First-principles data

When an In atom (bonded to 6 O; 3.99 Å from the defect) at an O vacancy (charge +2; the missing O was bonded to 3 In; nearest metals In at 2.2 Å, In at 2.3 Å, In at 2.5 Å, In at 3.4 Å and In at 3.4 Å) in amorphous In-Ga oxide (In:Ga = 2:1) is calculated with HSE06 on r²SCAN geometries (remark: such values missed their lab check, which had only other elements; a learned potential made the glass), the ¹¹⁵In quadrupolar coupling constant C_Q is -209 MHz.